Q: What does DFT (r2SCAN) give for a cadmium substitutional on indium in InP (indium phosphide) (charge -1, atom: P with 3 In at 2.53 Å and 1 Cd at 2.55 Å, 2.5 Å from the defect)?
A: The P Bader charge q (ground state) is -0.81 e and the Δq_Bader(P) relative to the pristine bulk is 0.01 e.

Task: estimate the DFT (r2SCAN) result for interstitial P in W (space group Pm-3n) (most stable site, P next to 5 W).
Answer: q_Bader(P) -1.02 e and volume of the P atom's Bader basin 13.1 Å^3

Q: What does DFT (r2SCAN) give for interstitial P in TiSi2 (space group Cmcm) (most stable site, P takes a site of Si and pushes that atom out, P next to 2 Si and 6 Ti, host Si displaced off the lattice sites)?
A: The q_Bader(P) is -1.42 e and the volume of the P atom's Bader basin is 19.0 Å^3.

Task: estimate the DFT (r2SCAN) result for phosphorus interstitial migration in TaN (tantalum nitride) (space group P-6m2, No. 187) (kick-out configuration with P in place of N at the energy minimum, taken at the highest saddle for 3D migration, with 2 N and 3 Ta around P).
Answer: q_Bader(P) 0.40 e and volume of the P atom's Bader basin 10.3 Å^3

Q: What does r²SCAN on r²SCAN+rVV10 geometries give for a P atom (bonded to 4 O) of intact adsorbed PO(OMe)3 on clean Cu(111) surface (adsorbate coverage of 1.14 per nm²)?
A: The ground-state QTAIM charge of P is 3.72 e.